Computed values

We ran r2SCAN+rVV10 on a free-standing Hf0.5Zr0.5O2 slab (parent phase: monoclinic P21/c, orientation: (001), cation layers: 6) (Hf and Zr in alternate planes, 2×1 cell, bare, doped with 1 Ta for Hf and 1 N for O per 53 Å² cell, dopants in the second cation layer at the face with the lower vacuum level before doping) (remark: not checked against measurements) and found that its mean effective coordination number of Ta is 5.6, its mean bond length of Ta is 2.026 Å, its mean Bader charge of Ta is 2.87 e, its mean number of cations bound to N is 4, its mean bond length of N is 2.170 Å and its mean Bader charge of N is -1.64 e. When the O–F complex (O(S)–F(S)) in 2H-MoS2 (2H polytype, at the measured lattice, charge 0, Cs symmetry, local vibrational mode: the 2nd highest of 4) is calculated with r2SCAN, the harmonic wavenumber is 512 cm-1 and the harmonic wavenumber (¹⁸O in place of ¹⁶O at the defect's O) is 487 cm-1.